{"formula": "AgPbInS3", "sg": "Cm", "xc": "HISS+SOC", "calculated minimum direct band gap [eV]": 2.876}